DFT results

We ran r2SCAN0 on trigonal barium calcium oxide BaCa2O3 (P-3m1, No. 164) and found that its total magnetic moment per atom is 0.00 μ_B/atom.